Simulation summary

r2SCAN meta-GGA predicts that the (100) surface of CoNbGe2 (space group No. 129) (film 5.5 angstroms in thickness) has a calculated Eg of 0.0 eV.
N12 gives the (100) surface of YAgS2 (space group No. 10) (film 13.0 angstroms in thickness) a calculated Eg of 2.2 eV.
HSE06 hybrid DFT predicts that the (010) surface of La3Au4Sn2 (space group No. 12) (film 4.7 angstroms in thickness) has a calculated Eg of 0.0 eV.
HISS predicts that the (110) surface of KAs2 (space group No. 12) (film 13.7 angstroms in thickness) has a calculated Eg of 1.1 eV.
DFT (PBEsol) gives Hf7CrZn4N4 (space group No. 8) a calculated Eg of 0.0 eV.
HSE06 hybrid DFT gives Ga3BP4 (space group Amm2) a calculated Eg of 1.5 eV.
HISS predicts that the (11-20) surface of K2SiH6 (space group P-3m1) (10.6 Å film) has a calculated Eg of 2.9 eV.
HISS gives a 2D form of TiSn4Se10 (space group No. 12) (1L nanosheet) a calculated Eg of 1.0 eV.
r2SCAN meta-GGA gives the (101) surface of SrNi2Ge2 (space group No. 139) (film 3.8 angstroms in thickness) a calculated Eg of 0.0 eV. When bulk SrNi2Ge2 (ThCr2Si2 type, I4/mmm) is measured, the band gap is 0 eV (a metal, no gap).
r2SCAN meta-GGA predicts that the (100) surface of Ta9Nb2 (space group No. 12) (film 7.7 angstroms in thickness) has a calculated Eg of 0.0 eV.
HSE06 hybrid DFT predicts that the (100) surface of Ta4Pt (space group I4/m) (3.5 Å film) has a calculated Eg of 0.0 eV.
DFT (PBEsol) predicts that Mo4CdGeC2 (space group No. 38) has a calculated Eg of 0.0 eV.
HSE06 hybrid DFT gives a (11-20) film of FrLuSe2 (about 8 Å thick (on the ordered crystal's own axes), with Cs for the outermost Fr) a calculated Eg of 2.9 eV.
HSE06 hybrid DFT gives the (11-20) surface of MgZr2N (space group R3m) (8.2 Å film) a calculated Eg of 0.0 eV.
GW (G₀W₀@PBEsol) predicts that LiHf2N3 (space group No. 12) has a calculated Eg of 2.7 eV.
vdW-DF2 gives the (100) surface of Nb2Pd (space group No. 69) (film 3.6 angstroms in thickness) a calculated Eg of 0.0 eV.
HSE06 hybrid DFT gives the (10-11) surface of Pt3Al2 (space group No. 194) (film 8.8 angstroms in thickness) a calculated Eg of 0.0 eV.
HSE06 hybrid DFT predicts that a (110) thin film of Sr2PdCuAs4 (around 8 Å in thickness, indices relative to the ordered structure's axes) has a calculated Eg of 0.0 eV.
HSE06 hybrid DFT gives Mg2ScCu (space group I4/mmm) a calculated Eg of 0.0 eV.
DFT (PBEsol) gives Sc6Pt4AlGa (space group No. 12) a calculated Eg of 0.0 eV.
mBEEF gives Rb2NiBi2 (space group No. 63) a calculated Eg of 0.0 eV.
HSE06 hybrid DFT predicts that the (11-20) surface of LaScNi2Si2 (space group No. 164) (film 6.2 angstroms in thickness) has a calculated Eg of 0.0 eV.
WC predicts that Na2NiO3 (space group C2/m) has a calculated Eg of 0.7 eV.
HSE06 hybrid DFT gives the (110) surface of SrCa5Zn4 (space group No. 123) (film 10.4 angstroms in thickness) a calculated Eg of 0.0 eV.
DFT (PBEsol) predicts that HgZn3S2Te2 (space group Cm) has a calculated Eg of 0.0 eV.
r2SCAN+D3(BJ) predicts that a 2D form of orthorhombic silicon diarsenide (layer count 3) has a calculated Eg of 1.3 eV.
DFT (PBEsol) predicts that the (010) surface of Sc5AlN6 (space group No. 65) (film 19.8 angstroms in thickness) (remark: doubtful: the gap is so narrow that the bands may be crossed or inverted) has a calculated Eg of 0.0 eV.
r2SCAN+D3(BJ) predicts that Bi3SbS2Te4 (space group No. 6) has a calculated Eg of 0.5 eV.
rVV10 gives a 2D form of TaCoTe2 (space group No. 14) (1L nanosheet) a calculated Eg of 0.0 eV.
HSE06 hybrid DFT gives TaNb3N4O4 (space group C2) a calculated Eg of 2.2 eV.
DFT (PBEsol) predicts that the (10-10) surface of Zr3CoAl3Sn2 (space group No. 189) (film 18.1 angstroms in thickness) has a calculated Eg of 0.0 eV.
MS-B86bl gives zinc metagermanate (space group No. 62) a calculated Eg of 2.3 eV.